DFT results

Q: What does ωB97M-V/SMD//B3LYP-D4 give for the reaction in which OH⁻, accompanied by N(CH3)4⁺, splits the Si–N bond of the silicon nitride model fragment Si(NH2)3-N(SiH3)2 in an aqueous medium (associative mechanism, 3 additional explicit waters, preformed etchant complex at 1 mol/L) (remark: this method missed its lab check; ωB97M-V's Si-N barriers are far below those from measured etch rates)?
A: The lg(k/s⁻¹) per bond from Eyring theory at 25 °C and c(preassociated etchant) = 1 mol/L is 3.7.

Q: What does PBE0-D3(BJ)/SMD//B3LYP-D4 give for H2O2-mediated Y–O bond scission in the Y2O3 model cluster YF2(H2O)-OY(OH)2(H2O) in water without cleavage of the etchant's O–O bond (1 M etchant, 3 more waters treated explicitly, bond from the metal to the incoming group forms first) (remark: this method missed its lab check; the change with temperature is unreliable; the metal has fewer neighbors than in many solids, so may react far more easily than its film; the metal may hold too few waters; ωB97M-V's barriers on metals are below measured ones; forms with a further bridge, which can be much lower, were left out)?
A: The base-10 logarithm of the per-bond Eyring rate in s⁻¹ at 80 °C and an etchant concentration of 1 mol L⁻¹ is 7.2.

Q: What does PBE0-D3(BJ)/SMD//B3LYP-D4 give for the Si-Si bond-breaking attack of OH⁻(aq) on the Si(SiH3)F2-SiH3 cluster model of silicon (no further explicit waters, etchant at 1 mol/L, associative path) (remark: this method missed its lab check; the change with temperature is unreliable; with so few waters the barrier may be far off)?
A: The base-10 logarithm of the per-bond Eyring rate in s⁻¹ at 80 °C and an etchant concentration of 1 mol L⁻¹ is 7.7.

Task: estimate the LC-ωPBE-D3(BJ)/SMD//B3LYP-D4 result for Ge–H bond cleavage in the germanium cluster model GeH2(GeH3)-H by NH2O⁻ in aqueous solution (explicit solvation by 3 further H2O, 1 mol dm⁻³ etchant, by an associative mechanism) (remark: this method missed its lab check; the change with temperature is unreliable; ωB97M-V's barriers for Ge and SiGe are far above those from measured etch rates).
Answer: base-10 logarithm of the per-bond Eyring rate in s⁻¹ at 80 °C and an etchant concentration of 1 mol L⁻¹ -7.3

Q: What does r²SCAN-D4/SMD//B3LYP-D4 give for Si-Si bond breaking in SiF2-Si by OH⁻/N(CH3)4⁺ in water, edge site, ten-atom Si cage with H termination, (100)-face cluster model (associative mechanism, 3 additional explicit waters, preformed etchant complex at 1 mol/L) (remark: this method missed its lab check; the change with temperature is unreliable; rough, as its top isn't a saddle)?
A: The lg(k/s⁻¹) per bond from Eyring theory at 80 °C and c(preassociated etchant) = 1 mol/L is 5.6.

Q: What does r²SCAN-D4/SMD//B3LYP-D4 give for the aqueous cleavage of the Si-H bond of Si(SiH3)3-H (a cluster model of silicon) by HF2⁻ (no further explicit waters, etchant at 1 mol/L, associative path) (remark: this method missed its lab check; the change with temperature is unreliable; with so few waters the barrier may be far off)?
A: The base-10 logarithm of the per-bond Eyring rate in s⁻¹ at 80 °C and an etchant concentration of 1 mol L⁻¹ is 0.6.

Q: What does LC-ωPBE-D3(BJ)/SMD//B3LYP-D4 give for the aqueous cleavage of the Ge-O bond of Ge(OH)3-OSiH3 (a cluster model of SiGe's oxide) by F⁻ (no further explicit waters, etchant at 1 mol/L, associative path) (remark: this method missed its lab check; the change with temperature is unreliable; with so few waters the barrier may be far off)?
A: The base-10 logarithm of the per-bond Eyring rate in s⁻¹ at 80 °C and an etchant concentration of 1 mol L⁻¹ is 2.2.

Q: What does r²SCAN-D4/SMD//B3LYP-D4 give for the aqueous cleavage of the Si-N bond of Si(NH2)(OH)2-N(SiH3)2 (a cluster model of silicon nitride) by HF2⁻ with NH4⁺ (3 further explicit waters, etchant at 1 mol/L, its parts already together, associative path) (remark: this method missed its lab check; the change with temperature is unreliable; probably overstates the barrier, as another protonated group would leave first; ωB97M-V's Si-N barriers are far below those from measured etch rates)?
A: The lg(k/s⁻¹) per bond from Eyring theory at 80 °C and c(preassociated etchant) = 1 mol/L is 7.8.